Computed values

With GGA-PBEsol, we obtain for a neutral Se monovacancy (next to 2 Bi and 1 Sc) in a sheet of ScBiSSeTe (calculated in a cell of 20 atoms) (remark: doubtful) an EA of 4.92 eV. Calculations on the (100) surface of BaZnOS in Cmcm (3.9 Å film) with revTPSS yield an EA of 1.94 eV.